Simulation summary

- lead sulfide, two-dimensional structure: DFT-PBE IP 4.50 eV
- NbAl12 (Im-3, No. 204), (001) facet, 7.6 Å thick film: optB88-vdW theoretical bandgap energy 0.00 eV